DFT results

Zn vacancy plus added H near the amorphous Al2O3/amorphous InGaZn4O7 interface, 2.4 Å into the amorphous InGaZn4O7 from interface 1 / r²SCAN (remark: one site in one model; shallow levels aren't counted) / stable charge state at the VBM of amorphous InGaZn4O7: 0.00 e / equilibrium charge state at E_F = E_C in a-InGaZn4O7: -1 e
reaction Ir(CH3C(O)CHC(CH2)O)(acac)* → Ir(acac)* + CH3C(O)CHC(CH2)O* on Si-terminated IrSi(011) (axes b < a < c), acac: acetylacetonate / optB88-vdW//rev-vdW-DF2 (remark: this method puts whole depositions too far uphill) / reaction energy at infinite separation of the adsorbed species: -0.60 eV
hexagonal La2O3 (space group P-3m1), O-site vacancy, charge -1, spin 1/2, on the O site with 6 La at a mean 2.73 Å, about C3v symmetry, nucleus: O with 4 La at 2.31 to 2.40 Å, 2.37 Å from the atom with the most spin, mean of 3 alike / DD-PBE0 on HSE06 geometries (remark: this charge is never the stable one; the defect's images may have set the spin's place) / isotropic hyperfine parameter a for ¹⁷O: -1.09 MHz / oxygen-17 anisotropic hyperfine constant b, defined by A∥ = a + 2b: -3.13 MHz / ¹⁷O quadrupolar coupling constant C_Q: 0.98 MHz / site spin magnetisation (Voronoi-cell integration): 0.062 electrons
TaN (space group P-6m2), interstitial C diffusion, at rest C takes a site of N and pushes that atom out / RPBE on rescaled r²SCAN geometries (remark: not checked against measurements; a lower path may have been missed) / migration energy for three-dimensional diffusion excluding zero-point energy: 2.96 eV / 3D diffusion barrier with r2SCAN zero-point correction: 2.93 eV
ZnGaInO4 (space group P2/m), pair made of an In-site vacancy and a N dopant on an O site, Ga and Zn ordered in rows, charge +2, on the In site with 6 O at 2.15 to 2.21 Å and the O site with 1 Ga at 1.94 Å and 3 In at 2.21 to 2.23 Å / r²SCAN / atoms-in-molecules (AIM) charge of one oxygen atom 3.8 Å from the defect's center: -1.30 e / atoms-in-molecules (AIM) charge of one zinc atom 4.0 Å from the defect's center: 1.31 e / atoms-in-molecules (AIM) charge of one oxygen atom 4.8 Å from the defect's center: -1.30 e
gaseous Ph⁺, cation of: phenyl radical / ωB97M-V//ωB97X-D3(BJ) / ground-state multiplicity: 1
5-layer stack of WS2 in AbA BcB AbA BcB CaC stacking, sites lettered from the bottom, anions in capitals / optB86b-vdW (remark: not checked against measurements) / computed energy gap: 1.1 eV
zincblende Ge0.5Si0.5 (space group F-43m), C interstitial defect / G0W0 from r²SCAN + r²SCAN relaxation energies (remark: a lower state may be missing; not converged with the cell's size; not checked against measurements) / donor level (+/0) above E_v: 0.46 eV / acceptor level (0/−) above E_v: 0.97 eV
the reaction MoOCl4* → MoOCl3* + Cl* on Mo(321) precovered with 10.8 O per nm², 1.11 nm² cell / r²SCAN+rVV10//rev-vdW-DF2 (remark: the same calculation in rev-vdW-DF2 missed its lab check on clean surfaces' barriers; the barrier may be too high, as the path starts above the reactants' lowest state; the layer rearranges into a higher form than its reference, and a lower one may exist) / transition-state energy referenced to the vapor-phase reactant: -2.98 eV / coverage-induced shift of the transition-state energy from its clean-surface value, both relative to the gas phase: 4.55 eV
the gas-phase ion-pair formation e⁻ + α-terpinene → C7H9⁻ (SMILES CC1=CC=[C]CC1) + iPr⁺ + e⁻, parent molecule: 1-isopropyl-4-methyl-1,3-cyclohexadiene / B2GP-PLYP-D3(BJ)//ωB97X-D3(BJ) (remark: not checked against measurements) / thermodynamic threshold energy at 0 K: 10.66 eV
BF3 on an AlN(0001) slab with NH2 on three out of four top Al atoms and NH3 on the others, coverage 1.00 per nm², intact / r²SCAN+rVV10 (remark: the slab has an unscreened polarization field) / adsorbate net charge from Bader analysis: -0.12 e / ΔE_vac on adsorption: 1.41 eV
reaction Ru(CH3)Cp(CO)2* + O* → Ru(CH3)(CO)2* + cyclo[CH(O)CHCHCHCH]* on Ru(0001) / rev-vdW-DF2 (remark: this method missed its lab check; only an estimate, as no saddle converged) / E_act vs. separately adsorbed reactants: 1.91 eV